First-principles data

LuYGe2O7 [C2]
functional: r2SCAN+D3(BJ)
formation energy: -2.86 eV/atom

AlK2F6 [P-3m1]
functional: BEEF-vdW
formation energy: -2.99 eV/atom

Cu2NaRbSe2 [P-3m1]
functional: DFT (PBEsol)
formation energy: -0.62 eV/atom

GaIn3Se4 [R3m]
functional: r2SCAN+D3(BJ)-ATM
formation energy: -0.65 eV/atom